When monoclinic CoPTe in P21/c is calculated with HSE06 (remark: doubtful: it includes the strain energy of another functional's geometry), the formation energy is -0.30 eV/atom.